| Compound | Space group | Functional | Bandgap calculated with the PBE0 hybrid functional [eV] |
|---|---|---|---|
| LiAsO2 | Iba2 | PBE0 | 5.19 |
| monoclinic Ac₂MgThO₆ | P2₁/c | PBE0 | 6.27 |
| orthorhombic NaBaBr₃ | Cmcm | PBE0 | 6.10 |
| monoclinic La₂MgZrO₆ | P2₁/c | PBE0 | 6.70 |
| rhombohedral Li₂CuCoO₄ | R-3m | PBE0 | 3.05 |
| orthorhombic CsGaSi₂O₆ | C222₁ | PBE0 | 6.98 |